Simulation summary

- Fm-3m RbF(100)/P2_12_12_1 BaSiO3(001) interface: r²SCAN+rVV10 work of separation 0.395 J m⁻², shortest interatomic distance across the interface 2.66 angstrom, interfacial dipole -1.04 eV
- I-42d ZnGeP2(110)/R-3m RbNdS2(10-11) interface: r²SCAN+rVV10 work of separation 0.440 J m⁻², shortest interatomic distance across the interface 2.27 angstrom, interfacial dipole 2.13 eV
- F-43m CdS(100) on Pnma CsPbBr3(010): r²SCAN+rVV10 work of separation 0.623 J m⁻², shortest interatomic distance across the interface 2.76 angstrom, interfacial dipole -0.559 eV
- Fm-3m PbSe(100)/Fm-3m TbN(100) interface: r²SCAN+rVV10 work of separation 0.710 J m⁻², shortest interatomic distance across the interface 2.44 angstrom, interfacial dipole 0.822 eV
- Fm-3m Pb(110)/P4_2/mnm GeO2(110) interface: r²SCAN+rVV10 (remark: this method failed a lab check: work of separation) work of separation 0.754 J m⁻²
- I4_1md TaP(101)/Cm B4C(010) interface: r²SCAN+rVV10 (remark: this method failed a lab check: work of separation) work of separation 3.30 J m⁻²
- Pm-3m MgAg(110)/F-43m ZnS(110) interface: r²SCAN+rVV10 (remark: this method failed a lab check: work of separation) work of separation 0.881 J m⁻²
- Fm-3m CaF2(110)/Pm-3m SrTiO3(110) interface: r²SCAN+rVV10 work of separation 0.946 J m⁻², shortest interatomic distance across the interface 2.24 angstrom, interfacial dipole -1.41 eV
- Fm-3m NaF(100) on P2/c InNbO4(010): r²SCAN+rVV10 work of separation 0.597 J m⁻², shortest interatomic distance across the interface 2.26 angstrom, interfacial dipole -1.82 eV
- P-3m1 CaI2(0001)/P-31m PbSb2O6(11-20) interface: r²SCAN+rVV10 work of separation 0.279 J m⁻², shortest interatomic distance across the interface 2.19 angstrom, interfacial dipole 0.280 eV
- Fm-3m CaO(100) on I4/mcm Ba3SiO5(110): r²SCAN+rVV10 work of separation 0.776 J m⁻², shortest interatomic distance across the interface 2.31 angstrom, interfacial dipole 0.481 eV
- Fm-3m LiCl(100) on F-43m BeTe(100): r²SCAN+rVV10 work of separation 0.401 J m⁻², shortest interatomic distance across the interface 2.01 angstrom, interfacial dipole -2.37 eV
- Fm-3m NaCl(100)/R-3m NaErS2(0001) interface, lattice match 2: r²SCAN+rVV10 work of separation 0.358 J m⁻², shortest interatomic distance across the interface 2.54 angstrom, interfacial dipole 1.65 eV
- P4/nmm BaHI(001)/I-42d AgAlTe2(101) interface: r²SCAN+rVV10 work of separation 0.162 J m⁻², shortest interatomic distance across the interface 3.08 angstrom, interfacial dipole -0.232 eV
- Pbca HfO2(011)/P6_3mc GaN(11-20) interface: r²SCAN+rVV10 work of separation 1.65 J m⁻², shortest interatomic distance across the interface 1.88 angstrom, interfacial dipole -0.597 eV
- Fm-3m Cu(111)/R-3m YOF(0001) interface: r²SCAN+rVV10 (remark: this method failed a lab check: work of separation) work of separation 0.470 J m⁻²